{"compound": "Mn2SiGe", "space_group": "P21", "system": "ε_biax = -0.8% in the (001) plane", "method": "r2SCAN", "DOS within ~0.2 eV of EF [states/eV per atom]": 0.342, "spin polarization P close to the Fermi level [%]": -34.35, "highest spin moment of any atom [Bohr magnetons]": 2.405}
{"compound": "Ti3CoIr2Si3", "space_group": "P3m1", "system": "constrained to the Ti3CoNi2Si3 lattice", "method": "vdW-DF", "DOS within ~0.2 eV of EF [states/eV per atom]": 0.756}
{"compound": "HfSnMgN", "space_group": "Cmcm", "method": "HSE06", "DOS within ~0.2 eV of EF [states/eV per atom]": 0.298}
{"compound": "VRh8", "space_group": "I4/mmm", "system": "pressure: 9 GPa", "method": "PBEsol", "DOS within ~0.2 eV of EF [states/eV per atom]": 1.035}
{"compound": "Ta3Os", "space_group": "Pm-3n", "system": "-0.75% uniaxial strain along [110]", "method": "mBEEF", "DOS within ~0.2 eV of EF [states/eV per atom]": 0.560, "elastic strain energy [meV atom⁻¹]": 0.796, "stress along the uniaxial loading direction (positive for tension) [GPa]": -1.994}
{"compound": "Fe4Ga3Ge", "space_group": "P4/mmm", "method": "AM05", "DOS within ~0.2 eV of EF [states/eV per atom]": 1.036, "spin polarization P close to the Fermi level [%]": -43.26, "highest spin moment of any atom [Bohr magnetons]": 0.689}
{"compound": "VPt3", "space_group": "Pm-3m", "system": "ε_biax = +2% in the (001) plane", "method": "LDA (VWN)", "DOS within ~0.2 eV of EF [states/eV per atom]": 1.114, "spin polarization P close to the Fermi level [%]": 74.29, "highest spin moment of any atom [Bohr magnetons]": 1.325, "measured": "unstrained VPt3 (phase not stated): ordered moment 1 μB (for V, 1.7 K, atomically ordered)"}
{"compound": "Ti3VCo4", "space_group": "P4/mmm", "method": "PBEsol", "DOS within ~0.2 eV of EF [states/eV per atom]": 1.110, "spin polarization P close to the Fermi level [%]": 28.48, "highest spin moment of any atom [Bohr magnetons]": 1.054}
{"compound": "Hf4Ir3Au", "space_group": "Pm", "method": "HSE06", "DOS within ~0.2 eV of EF [states/eV per atom]": 0.460}
{"compound": "Co3Mo2Al", "space_group": "P4/mmm", "system": "constrained to the Ti3Mo2Al lattice", "method": "rSCAN", "DOS within ~0.2 eV of EF [states/eV per atom]": 0.530, "spin polarization P close to the Fermi level [%]": 44.56, "highest spin moment of any atom [Bohr magnetons]": 1.901}
{"compound": "La2Rh4PdAs3", "space_group": "P-4m2", "method": "PBEsol", "DOS within ~0.2 eV of EF [states/eV per atom]": 0.576}
{"compound": "RuCoSi", "space_group": "P4/nmm", "method": "PBEsol+SOC", "DOS within ~0.2 eV of EF [states/eV per atom]": 1.266, "highest spin moment of any atom [Bohr magnetons]": 0.276, "maximum absolute m_orb over all atomic sites [Bohr magnetons]": 0.012}